According to r2SCAN, Sc4InGeN2 [P-6m2] has a shortest Sc–N bond length of 2.23 Å, a shortest Sc–Ge bond length of 2.86 Å and a shortest Sc–In bond length of 3.14 Å.

According to r2SCAN, CaAuGaAl [Cmc21] has a shortest Au–Al bond length of 2.67 Å, a shortest Ga–Al bond length of 2.67 Å and a shortest Ca–Au bond length of 2.98 Å.

At the r2SCAN level, paracelsian-type SrGa2Si2O8 shows a shortest Si–O bond length of 1.61 Å, a shortest Ga–O bond length of 1.80 Å and a shortest Sr–O bond length of 2.57 Å.

According to r2SCAN+rVV10, monoclinic Rb2SnAsH [No. 11] has a shortest Sn–H bond length of 1.85 Å, a shortest Sn–As bond length of 2.70 Å and a shortest Rb–H bond length of 2.73 Å.

According to r2SCAN+U, triclinic Fe3SnV2(PO4)6 [No. 1] has a shortest P–O bond length of 1.51 Å, a shortest Fe–O bond length of 1.92 Å, a shortest Sn–O bond length of 1.97 Å and a shortest V–O bond length of 2.08 Å.

According to r2SCAN, tetragonal ordered VMn2Ge0.5Si0.5 [No. 123] has a shortest Mn–Si bond length of 2.58 Å, a shortest V–Mn bond length of 2.58 Å and a shortest Mn–Ge bond length of 2.61 Å.

At the r2SCAN+rVV10 level, C10H8N2O5 [Ima2] shows a shortest H–O bond length of 1.01 Å, a shortest H–N bond length of 1.02 Å, a shortest C–H bond length of 1.08 Å, a shortest C–O bond length of 1.23 Å and a shortest C–N bond length of 1.32 Å.

At the r2SCAN level, orthorhombic LaPtGe [No. 44] shows a shortest Pt–Ge bond length of 2.60 Å, a shortest La–Pt bond length of 3.09 Å and a shortest La–Ge bond length of 3.10 Å.

At the r2SCAN+rVV10 level, orthorhombic K2Cu5Te5 [No. 63] shows a shortest Cu–Te bond length of 2.54 Å and a shortest K–Te bond length of 3.55 Å.

At the r2SCAN level, monoclinic Sc6Pt5Al [No. 10] shows a shortest Sc–Pt bond length of 2.67 Å and a shortest Sc–Al bond length of 2.89 Å.

At the r2SCAN+rVV10 level, triclinic FeIn2TeSe3 [No. 1] shows a shortest Fe–Se bond length of 2.45 Å, a shortest In–Se bond length of 2.60 Å and a shortest Fe–Te bond length of 2.63 Å.

According to r2SCAN, Ca5MgCu4 [C2/m] has a shortest Cu–Cu distance of 2.48 Å, a shortest Mg–Cu bond length of 2.57 Å and a shortest Ca–Cu bond length of 2.93 Å.